Compound & Space group & Case & Theory & Remark & Result \\
\hline
amorphous Ga-Zn-O with Ga:Zn = 2:1 & - & Ga atom (with a share of the trapped electrons; neighbours O at 1.92, 2.02 and 2.03 Å; nearest metal Zn at 2.49 Å; 3.87 Å from the defect) at an O vacancy holding one H (charge -1; as H on metal; the missing O was bonded to 2 Ga and 1 Zn; nearest metals Ga at 1.7 Å, Zn at 2.0 Å, Ga at 2.5 Å, Zn at 3.0 Å and Ga at 3.1 Å) & r²SCAN ΔSCF & not checked against measurements; a learned potential made the glass; metals trap two of the electrons; without the cell's charged background, about 0.2 eV higher per unit of positive charge & Ga 2p BE shift vs. mean Ga BE of the defect-free film -0.67 eV \\
amorphous Ga-Zn-O with Ga:Zn = 5:1 & - & Ga atom (neighbours O at 1.84, 1.85 and 1.86 Å; H at 1.58 Å; nearest metal Ga at 3.00 Å; 1.58 Å from the defect) at interstitial H (charge -1; as H on metal; nearest metals Ga at 1.6 Å, Zn at 1.9 Å, Ga at 3.0 Å, Ga at 3.2 Å and Ga at 3.2 Å) & HSE06 ΔSCF on r²SCAN geometries & not checked against measurements; a learned potential made the glass; usually not the lowest form at this charge; without the cell's charged background, about 0.2 eV higher per unit of positive charge & Ga 2p BE shift vs. mean Ga BE of the defect-free film 0.30 eV \\
amorphous In-Zn-O with In:Zn = 1:1 & - & O atom (bonded to 1 In and 2 Zn; 1.69 Å from the defect) at interstitial H (charge +1; as a hydroxyl; nearest metals Zn at 2.5 Å, Zn at 2.5 Å, In at 2.6 Å, Zn at 2.9 Å and Zn at 2.9 Å) & LAK on r²SCAN geometries & such values missed their lab check; a learned potential made the glass & ¹⁷O NMR quadrupolar coupling parameter C_Q 3.14 MHz \\
amorphous In-Zn-O with In:Zn = 5:1 & - & H atom (neighbours In at 1.95 Å (which has 5 O), In at 1.98 Å (5 O), In at 2.18 Å (5 O); nearest O at 2.74 and 2.74 Å) at an O vacancy holding one H (charge +1; as H on metal; the missing O was bonded to 3 In; nearest metals In at 1.9 Å, In at 2.0 Å, In at 2.1 Å, In at 3.6 Å and In at 3.7 Å) & LAK on r²SCAN geometries & such values missed their lab check, which had only other elements; a learned potential made the glass & ²H quadrupolar coupling constant (C_Q) 0.042 MHz; quadrupolar asymmetry 0.88 \\
polar orthorhombic (Pca21) HfO$_{2}$ with Ba on 6.25% of the cation sites and compensating vacancies on 3.12% of the O sites & - & single-domain (111) epitaxial film at -2% in-plane biaxial strain, single Hf$_{30}$Ba$_{2}$O$_{62}$ SQS, 1 ∥ long axis, 3 ∥ polarization defined relative to the fluorite phase & r²SCAN+rVV10 & not checked against measurements & piezoelectric stress coefficient e$_{33}$ -2.16 C/m2; piezoelectric stress coefficient e$_{31}$ -1.46 C/m2; piezoelectric stress coefficient e$_{32}$ -2.14 C/m2; piezoelectric stress coefficient e$_{15}$ -0.33 C/m2; piezoelectric stress coefficient e$_{24}$ 0.47 C/m2 \\
first transition state in aqueous cleavage of the Si-Ge bond of Si(GeH$_{3}$)$_{3}$-GeH$_{3}$ (cluster model of SiGe) by HF$_{2}$⁻ with NH$_{4}$⁺ & - & 3 further explicit waters, etchant at 1 mol/L, its parts already together, direct path with no adduct; at this point: Si-F forms, Si-Ge breaks and H transfer & B3LYP-D4/C-PCM & - & Si–Ge distance to the leaving group 3.592 angstrom; absolute value of the imaginary frequency 103 cm-1; length of the partially formed Si-F bond 1.688 angstrom; angle between the forming bond and the leaving-group bond 166 deg \\
surface reaction NH$_{3}$_ads + Br_ads → NH$_{2}$_ads + HBr_ads on Si-terminated Mo$_{5}$Si$_{3}$(110) & - & - & optB88-vdW//rev-vdW-DF2 & not checked against measurements & Δ$_{r}$E for separately adsorbed species 1.14 eV \\
bare hexagonal La2O3(0001) & - & ordered monolayer of the phosphonic acid C6H7O3P (R-PO(OH)2 → RPO3H* + H*, R = phenyl, H* on a surface anion), 2.99 molecules per nm², 2 per cell & BEEF-vdW on rev-vdW-DF2 geometries & not checked against measurements; protons moved, so the layer isn't quite the equation's product; includes a rearrangement of the surface & energy of reaction per attached molecule starting from the unfunctionalised substrate and the gas (negative if downhill) -3.30 eV \\
gaseous Mn(OH) & - & name: hydroxomanganese & G0W0@ωB97X-D3(BJ)//ωB97X-D3(BJ) & not checked against measurements & E$_{B}$ of occupied level 7 (numbered from the HOMO, degenerate levels grouped) 15.8 eV; E$_{B}$ of occupied level 8 (numbered from the HOMO, degenerate levels grouped) 16.6 eV; E$_{B}$ of occupied level 9 (numbered from the HOMO, degenerate levels grouped) 29.2 eV \\
amorphous In-Ga-O with In:Ga = 1:2 & - & Ga atom (bonded to 4 O; 2.79 Å from the defect) at an O vacancy holding two H (charge +2; as one H on metal and a hydroxyl; the missing O was bonded to 3 Ga; nearest metals Ga at 2.0 Å, Ga at 2.1 Å, Ga at 2.3 Å, Ga at 2.8 Å and Ga at 3.1 Å) & r2SCAN & such values missed their lab check; a learned potential made the glass; the sign means little, as η is near 1 & ⁷¹Ga quadrupole coupling C_Q (eQV_zz/h) 21.0 MHz; quadrupolar asymmetry 0.94 \\
β-Ga$_{2}$O$_{3}$ & - & (V$_\text{Ga}$–Mg$_\text{Ga}$) defect complex, at Ga sites with 4 O neighbors (average 1.84 Å) and 4 O neighbors (average 1.84 Å), spin moment 2 μB in the +2 charge state and 1 μB in the +1 charge state & HISS & the same atoms are lower as another defect; such values missed their lab check & vertical photoluminescence energy for electron capture at charge +2 2.61 eV \\
interstitial hydrogen in amorphous indium gallium zinc oxide (In:Ga:Zn = 2:1:2) & - & structure 6, 161 atoms per cell, E$_{F}$ = E$_{C}$, μ = ½E(H$_{2}$) & HISS & a learned potential made the glass; the activation energy is too high, to judge by measurements & E$_{form}$,min + E$_{mig}$ (long-range), charge +1 0.61 eV \\
a free-standing (100) film of 6 cation layers cut from antipolar orthorhombic (Pbca) Hf0.5Zr0.5O2 & - & indexed on a 10.0 × 5.2 × 5.1 Å cell, Hf and Zr in alternate planes, with 1 × (O added as a peroxide) on each face per 27 Å² cell & r²SCAN+rVV10 & not checked against measurements & mean cation–O bond length for 2-coordinate O at the surface 2.03 angstrom; mean QTAIM charge of surface O with 2 nearest-neighbour cations -1.25 e; mean cation–O bond length for 3-coordinate O at the surface 2.11 angstrom; mean QTAIM charge of surface O with 3 nearest-neighbour cations -1.32 e; mean cation–O bond length for 4-coordinate O at the surface 2.20 angstrom; mean QTAIM charge of surface O with 4 nearest-neighbour cations -1.34 e \\
amorphous Cu$_{50}$Ta$_{50}$ with one Ta atom replaced by Ge & - & average over sites & RPBE on r²SCAN geometries & the same calculation in r2SCAN missed its lab check; a learned potential made the glass; only 1 site gave a value; sites were chosen for an easy hop of the host's atom & vacancy-hop activation energy relative to Ta self-diffusion (migration barrier difference minus binding energy) -0.19 eV \\
added carbon atom in amorphous Ta$_{2}$N & - & one supercell, lowest-energy site, neighbors Ta 2.15, Ta 2.16, Ta 2.18, Ta 2.22, Ta 2.25, Ta 2.30 Å, no zero-point energy & PBEsol on rescaled r²SCAN geometries & not checked against measurements; a most stable site has a host atom moved to another place, and a lower one may have been missed; a learned potential made the glass & solution energy at the most stable site per atom, relative to diamond -1.74 eV \\
initially bare NiSi(010), in the setting Pnma, whose b is the shortest axis, after adsorbing 7.1 O per nm² & - & removal of one surface atom as NiO(g), 1.13 nm² cell & RPBE//r²SCAN+rVV10 & not checked against measurements; a rebuilt layer, which a real surface needn't reach; an upper bound; the starting surface has a lower form & energy of removal at the most favourable site found, using surface ligands where any are needed 7.15 eV \\
Al$_{8}$SbAs$_{7}$ & F$\bar{4}$3m & point defect Fe$_\text{i}$, ordered alloy, under the most favorable growth conditions for the defect, Δμ_Fe = -0.07 eV relative to the elemental phase & r²SCAN with HSE06 band edges & a lower state may be missing; not checked against measurements & formation energy at the VBM for charge state +2 1.01 eV; formation energy at the VBM for charge state +1 1.15 eV; formation energy at the VBM for charge state 0 2.39 eV; formation energy at the VBM for charge state -1 4.79 eV; formation energy at the VBM for charge state -2 6.47 eV; defect formation energy E^f for a mid-gap Fermi level 1.98 eV \\
C-type Sc$_{2}$O$_{3}$ & - & point defect Ca$_\text{i}$, in the lowest-lying minimum on its diffusion path & r2SCAN & not checked against measurements & relaxation volume for q = +2, E$_{F}$ at the VBM 14.1 Å^3; defect relaxation volume in charge state +2 at E$_{F}$ = E$_{CBM}$ 16.7 Å^3 \\
hydroxyl-covered monoclinic HfO$_{2}$($\bar{1}$11) with OH densities of 2.3 nm⁻² (terminal) and 2.3 nm⁻² (bridging) & - & surface Hf atom (bonded to 6 O, and to O of the adsorbate; 2.0 Å below the adsorbate-free surface's top heavy atom) beside reacted COS (turned into CHO2S (with OH from the slab, on Hf)), adsorbate coverage of 0.76 per nm² & r²SCAN on r²SCAN+rVV10 geometries & other products may be lower & Bader charge on Hf in the ground state 2.65 e; Bader charge on core-ionised Hf, counting the hole's positive charge 2.79 e \\
amorphous In-Ga-O with In:Ga = 2:1 & - & In atom (bonded to 5 O; 3.46 Å from the defect) at interstitial H (charge +1; as a hydroxyl; nearest metals Ga at 2.4 Å, In at 2.6 Å, Ga at 2.9 Å, In at 2.9 Å and In at 3.1 Å) & LAK on r²SCAN geometries & such values missed their lab check, which had only other elements; a learned potential made the glass & indium-115 quadrupolar coupling C_Q 227 MHz \\
(101) surface of α-cristobalite SiO$_{2}$ with 4.9 Q³ silanols per nm² & - & reaction In-O-H* + ZrCl4 → In-O-ZrCl3* + HCl (next cycle's ligand exchange; following O-H* + InMe3 → O-InMe2* + CH4 and then O-InMe2* + H2O → O-InMe(OH)* + CH4 and then O-InMe(OH)* + H2O → O-In(OH)2* + CH4; the grafted In is bonded to one O and one OH of the surface), cell area 1.63 nm² & RPBE//r²SCAN+rVV10 & not checked against measurements; the starting surface has a lower form & adsorption energy E$_{ads}$ of the reactant (negative = exothermic) -0.68 eV; reaction energy from separated reactants to separated products 0.15 eV; reaction energy from separated reactants to separated products at the most favorable site found 0.14 eV; energy of the adsorbed products relative to the separated reactants, prior to desorption 0.37 eV; E$_{des}$ of the gas-phase product -0.22 eV \\
(OH + H)/Si$_{0.5}$Ge$_{0.5}$(100) (Si–OH and Ge–H on each dimer, alternate sides of the row) & - & N atom (in C8H26N4Sn; bonded to 2 C and Sn) of reacted Sn(NMe2)4 (turned into C8H26N4Sn (with H2 from the slab, on Ge)), adsorbate coverage of 0.82 per nm² & r²SCAN ΔSCF on r²SCAN+rVV10 geometries & not checked against measurements; one random arrangement of the alloy; other products may be lower & N 1s CLS w.r.t. N coordinated to 2 C and 1 Sn in a free Sn(NMe2)4 molecule -0.93 eV; initial-state N 1s CLS (ref.: N bonded to 2 C and Sn in gas-phase Sn(NMe2)4) 0.33 eV; relaxation contribution to the N 1s BE shift relative to N bonded to 2 C and Sn in the free Sn(NMe2)4 molecule -1.26 eV \\
interstitial Zn near the a-SiO$_{2}$/a-InGaZnO$_{4}$ interface (model 2) & - & 0.0 Å into the amorphous InGaZnO4 from interface 1, bonded to 4 O at charge +2 & HISS & one site in one model; shallow levels aren't counted; includes a wider rearrangement of the stack; the defect moves or rebonds away from this site & stable defect charge from VBM to CBM of amorphous InGaZnO$_{4}$ 2 e \\
bixbyite In2O3 & Ia-3 & Tc on In's site, on the In site with 6 O neighbours at a mean 2.19 Å, net spin 2 μB at charge +2 and 3 μB at charge +1, in a metastable form at charge +1 & r²SCAN + one-dimensional multiphonon theory with HSE06 coupling & the host also self-traps holes; the repulsion is overstated; such values missed their lab check badly, and real capture can be far faster & hole-capture cross section of the +1 charge state at 300 K, direct multiphonon process 6.5e-21 cm² \\